Q: What does RPBE//rev-vdW-DF2 give for the elementary step *N2H4 → 2 *NH2 on Mo(321) in the presence of 1.2 preadsorbed C6H6 species per nm² (A = 1.67 nm²) (remark: no saddle was found on the path)?
A: The forward barrier on the proposed reaction coordinate, measured from the adsorbed reactant is 0.09 eV and the E_max(proposed path) − E(separately adsorbed products) is 3.64 eV.

Q: What does ωB97X-D3(BJ) give for the gas-phase ligand exchange Zr(C2H5)Cl3 + Zn(C2H5)2 → Zr(C2H5)2Cl2 + Zn(C2H5)Cl?
A: The ΔS_rxn at 298 K and 1 bar is -13.9 J/(mol K) and the zero-point energy correction to the reaction enthalpy is -0.2 kJ/mol.